{"formula": "Li2ScInO4", "sg": "I-4m2", "case": "(100) surface, 6.4 Å film", "xc": "r²SCAN", "CBM depth below vacuum [eV]": 2.32}
{"formula": "cubic calcium fluoride", "case": "(111)-oriented surface, 9.2 Å thick film", "xc": "GGA-PBEsol", "CBM depth below vacuum [eV]": 1.16}